First-principles data

LaPb6Bi (space group Fm-3m)
functional: r²SCAN
volume: 31.1 Å³ per atom